Q: What does r2SCAN give for Na2SnCl6 [Fm-3m]?
A: The calculated minimum direct band gap is 2.892 eV.

Q: What does r2SCAN give for MnPd3Zn4 [P4/mmm] (remark: doubtful: it includes the strain energy of another functional's geometry)?
A: The E_f is -0.44 eV atom⁻¹.

Task: estimate the HSE06 result for Hf4FeZn3 [P4/mmm, no. 123] (spins alternating (001) planes).
Answer: average DOS within approximately ±0.4 eV of the Fermi level 0.337 states/eV per atom and max. atomic spin moment ms 1.889 Bohr magnetons

Q: What does MS-B86bl give for Mg3Sc4Al [P4/mmm, no. 123]?
A: The E_f is -0.15 eV atom⁻¹.

Task: estimate the HSE06 result for Pd2NiSi4 [C2/m] (+0.8% uniaxial strain along [100]).
Answer: V/N 14.7 Å³ per atom

Task: estimate the HSE06 result for LaIr2Ga2 [P4/nmm, no. 129].
Answer: calculated energy gap 0.00 eV

Task: estimate the r²SCAN+D3(BJ) result for InGa5Te3Se3 [Cm, no. 8] (+0.5% biaxial strain in the (001) plane).
Answer: calculated minimum direct band gap 1.365 eV

Q: What does PET-OMat-S (machine-learned potential) give for FeRh3Al2 [P4/mmm, no. 123]?
A: The bulk elastic modulus is 186 GPa.

Q: What does PBEsol give for Co4CuIn3 [P4/mmm, no. 123]?
A: The V/N is 13.7 Å³ per atom.

Task: estimate the vdW-DF-cx result for Cu2CoPbSe4 [I-42m, no. 121].
Answer: calculated energy gap 0.00 eV

Q: What does PBEsol give for PbIn2O4 [Fd-3m, no. 227]?
A: The isotropic shear modulus μ (Hill approximation) is 25.26 GPa, the Young's modulus (Voigt–Reuss–Hill average) is 71.07 GPa, the second-order elastic constant C11 is 158.1 GPa, the second-order elastic constant C12 is 112.0 GPa and the second-order elastic constant C44 is 26.84 GPa.

Task: estimate the SevenNet-0 (machine-learned potential) result for TiPtNiZn [I-4m2] (remark: doubtful: it relaxed to a cell whose proportions differ from the given one's by over 8%).
Answer: min. optical phonon freq. at Γ (imag. as negative) 74.19 1/cm

Task: estimate the r2SCAN result for Ca2CoAlO6 [C2/m, no. 12].
Answer: V/N 10.0 Å³ per atom

Q: What does LDA give for 1T-molybdenum disulfide (at 2 GPa)?
A: The average DOS within approximately ±0.2 eV of the Fermi level is 0.451 states/eV per atom and the mean Fermi speed is 3.858 10⁵ m/s.

Task: estimate the SevenNet-l3i5 (machine-learned potential) result for Sc6O [P-31m, no. 162] (-2.4% biaxial strain in the (0001) plane).
Answer: ΔE vs. the undeformed cell 13.57 meV/atom and average in-plane stress (tensile positive) -4.231 GPa

Task: estimate the r2SCAN result for HfSnS2Te2 [Imma, no. 74] (+2.4% biaxial strain in the (001) plane).
Answer: first-shell Te bond distance (max.) 2.938 Å and perpendicular strain ε⊥ along the (001) normal -2.488 %

Task: estimate the SevenNet-l3i5 (machine-learned potential) result for Cu3AgGa2Al2Te8 [C2, no. 5] (+1.6% biaxial strain in the (001) plane).
Answer: V/N 29.5 Å³ per atom

Q: What does rVV10 give for C2H9N11O8 [C2/c, no. 15] (at 1 GPa) (remark: doubtful: two programs disagree under rVV10)?
A: The electron effective mass is 5.28 mₑ.

Q: What does PET-OMAD-S (machine-learned potential) give for Ag2TiSSe2 [Cmc21] (remark: without LO-TO splitting)?
A: The highest Γ-point phonon frequency is 389 1/cm.

Task: estimate the r2SCAN result for Y2CoNi [P4/mmm, no. 123].
Answer: lattice parameter a 3.389 Å, lattice constant c 6.728 Å, mass density 6.349 g/cm3 and mean nearest-neighbour distance 2.927 Å

Task: estimate the rigid-ion Morse (force field) result for Sn3GeO8 [Immm, no. 71].
Answer: V/N 11.3 Å³ per atom

Task: estimate the PBEsol result for Ni2Ge3Si [Aem2].
Answer: V/N 14.2 Å³ per atom

Task: estimate the HSE06 result for MgMnF6 [P312, no. 149].
Answer: calculated energy gap 4.97 eV

Task: estimate the PBEsol result for CaGeBr6 [Fm-3m, no. 225].
Answer: bulk elastic modulus 23 GPa